DFT results

Q: What does r²SCAN on r²SCAN+rVV10 geometries give for a surface Hf atom (bonded to 7 O; 1.6 Å below the adsorbate-free surface's top heavy atom) beside intact adsorbed CO on hydroxylated (-111) face of monoclinic-phase HfO2 bearing 2.3 terminal and 2.3 bridging OH groups per square nanometer (0.76 nm⁻² coverage)?
A: The net Bader charge of the hafnium atom in the ground state is 2.68 e and the Bader atomic charge q(Hf) in the core-hole final state, hole charge counted is 2.82 e.